DFT results

According to r2SCAN meta-GGA, LaIr2B2C (I4/mmm) has a highest phonon frequency ω<sub>max</sub> of 1183 1/cm, a first moment of the normalized phonon density of states of 338 1/cm, a Debye temperature Θ<sub>D</sub> based on the mean phonon frequency ⟨ω⟩ of 648 K, a widest gap in the phonon density of states of 367 1/cm, a zero-point energy of 62.8 meV atom⁻¹ and a mass-specific isochoric heat capacity at 298 K of 0.211 J g⁻¹ K⁻¹.

According to r2SCAN+U and HSE06, CrBO3 (R-3c) has a wavenumber of the highest-lying longitudinal polar phonon of 1392 1/cm.